DFT results

Formula & Symmetry & Method & Wulff-shape surface energy Σγ_hkl A$_{hkl}$/ΣA_hkl [J m⁻²] & Wulff area fraction of the main facet family [%] & Flatness of the Wulff construction & Elongation ratio of the Wulff shape & Sphericity Ψ of the equilibrium particle shape & Formation energy E$_f$ of 5 nm NPs [eV per atom] \\
\hline
NaSr$_2$YRu$_4$Si$_4$ & P4/mmm, No. 123 & r²SCAN & 0.63 & 70 & 4.7 & 1 & 0.64 & -0.571 \\